Computed values

With r2SCAN meta-GGA, we obtain for Ca on the Mg site in magnesium aluminate spinel a Q_Bader(Ca), q = 0 of 1.55 e. With r2SCAN+rVV10, we obtain for Ca on the Hf site in 1T-hafnium disulfide a Q_Bader(Ca), q = -2 of 1.44 e.